Ir<sub>2</sub>Ba<sub>2</sub>Si<sub>2</sub>B (No. 12)
functional: r2SCAN
permittivity at 633 nm (ε1): 5.1
permittivity at 633 nm (ε2): 11

InZnTlF<sub>6</sub> (No. 74)
functional: r2SCAN shifted to the HSE06 gap
refractive index at 589 nm (along a): 1.55
refractive index at 589 nm (along b): 1.55
refractive index at 589 nm (along c): 1.54